Computed values

compound & space group & case & method & theoretical smallest direct gap [eV] \\
\hline
ordered InP$_{0.5}$As$_{0.5}$ & I-42d, #122 & +1.5% [001] uniaxial strain, lateral dimensions fixed & r²SCAN+D4 & 0.505 \\
antimony triselenide & - & sheet & GGA-PBEsol & 0.780 \\